Calculated properties

compound	symmetry	case	method	remark	result
hydrolysis of the Si–H bond of the silicon cluster model Si(SiH3)3-H in water	-	associative reaction in pure water with 4 more waters included explicitly	PBE0-D3(BJ)/SMD//B3LYP-D4	this method missed its lab check	Gibbs energy of the reactant complex relative to the separated reactants (25 °C) 25.9 kJ/mol; Gibbs energy of the first transition state relative to the separated reactants (Si-O forms and 2 H transfers, 25 °C) 113.3 kJ/mol; Gibbs energy of the intermediate relative to the separated reactants (adduct, 25 °C) 115.4 kJ/mol; Gibbs energy of the second transition state relative to the separated reactants (Si-H breaks and 2 H transfers, 25 °C) 119.1 kJ/mol; Gibbs energy of the product complex relative to the separated reactants (25 °C) -10.6 kJ/mol
TaN	P-6m2, no. 187	vacancy-assisted Zn migration, N sublattice, paired with V_N, rich limits at the elemental references or the onset of spontaneous vacancy formation, other compounds not considered	PBEsol on r2SCAN geometries	the same calculation in r2SCAN missed its lab check; may not be converged with the cell's size; diffusion in real samples may be far faster	activation energy of diffusion with equilibrium vacancies (Ta-rich) 4.87 eV; activation energy of diffusion with equilibrium vacancies (N-rich) 7.54 eV
reaction of HCl with Al(NH2)2(NH3)–NHAl(NH2)2(NH3) (model compound for AlN) that cleaves the Al–N linkage in aqueous solution	-	explicit solvation by 3 extra waters, 1 molar etchant in preassociated form, direct channel, not via an adduct	LC-ωPBE-D3(BJ)/SMD//B3LYP-D4	this method missed its lab check; the change with temperature is unreliable; the metal has fewer neighbors than in many solids, so may react far more easily than its film; the metal may hold too few waters; ωB97M-V's barriers on metals are below measured ones; forms with a further bridge, which can be much lower, were left out	log10 of the Eyring rate per bond in s⁻¹ (80 °C, 1 mol/L of preassociated etchant) -2.7
reaction Pt(PF3)* → Pt* + PF3* on Si-terminated PtSi(011) (axes b < a < c) precovered with 12.7 Pt per nm²	-	1.58 nm² surface supercell	RPBE//rev-vdW-DF2	the surface itself rearranges; the layer rearranges into a lower form than its reference; an adsorbed state may be short-lived; the layer has a lower arrangement that the search missed; the barrier may be far too high, as the path may not begin at the reactant's lowest pose; counts from the reactant's rearranged layer; the top may be too high, as its layer is in a higher form than the reactant's; the layer is metastable; only an estimate, as no saddle converged	activation barrier from the adsorbed reactant 0.60 eV
perovskite KTaO3 with 4 Nb for Ta in 8 formula units	-	one quasi-random cell, stress-free, space group Cc, pseudocubic axes a ≤ b ≤ c, single domain at 0 K and fixed strain	r2SCAN+rVV10 with PBEsol's Born charges and ε∞	this method missed its lab check; the cell is polar, so this may be a frozen ferroelectric's response; the soft mode is very sensitive to the pseudopotentials	mean static permittivity 106; static permittivity along a 108; static permittivity along b 104; static permittivity along c 104
beta-Si3N4	P63/m	interstitial Ta, net spin 2 μB at charge +1 and 1 μB at charge 0	r2SCAN meta-GGA	this method missed its lab check	transition level above valence band (+1/0) 3.03 eV; transition level below conduction band (+1/0) 1.96 eV
MFM capacitor at V = 0 (film: Pca21 ZrO2 (001), both electrodes: TiN (111) with Ti termination)	-	8 cation planes thick, rock-salt TiN strained to fit the film, abrupt single-domain model, polarization counted from cubic fluorite, with 1/2 F added for each outermost cation at its top interface, at the top electrode	r2SCAN+rVV10	this method missed its lab check; a band edge is near the Fermi level in r2SCAN+rVV10, so carriers may spill into the film; electrons in the film probably pin an interface's barrier; includes any change in the interface's bonding	change in the electron barrier on polarization switching (pointing away from the electrode minus toward it) -0.08 eV
Mo3Si	Pm-3n, no. 223	Sn interstitial	optB86b-vdW on r2SCAN geometries	not checked against measurements; it pushes an atom of Si off its site	solution energy (against bulk Sn) 7.25 eV